Simulation summary

BaCaMgTe3 [Cmcm] | GW (G₀W₀@PBEsol) | calculated widest DOS gap near the Fermi level E_F 2.395 eV | calculated energy gap between occupied and unoccupied states 2.395 eV
monoclinic CuSeO4 [C2/c, No. 15], Te_Se, 1 of 6 replaced | DD-r2SCANH | calculated widest DOS gap near the Fermi level E_F 5.263 eV | calculated energy gap between occupied and unoccupied states 5.263 eV | net μ_spin per cell 6 μ_B | largest single-site spin moment (m_max) 0.806 μ_B
monoclinic ordered Sn0.5Ge0.5S0.375Se0.625 [Pm, No. 6] | PBE0 | calculated widest DOS gap near the Fermi level E_F 1.779 eV | calculated energy gap between occupied and unoccupied states 1.779 eV
alpha-Zn3P2 [P42/nmc, No. 137], Se_Zn (site 3 of 3), 1 of 24 replaced | PBEsol | calculated widest DOS gap near the Fermi level E_F 0.397 eV | calculated energy gap between occupied and unoccupied states 0.397 eV [lab value: undoped Zn3P2 (tetragonal, P42/nmc): band gap 1.5 eV (direct)]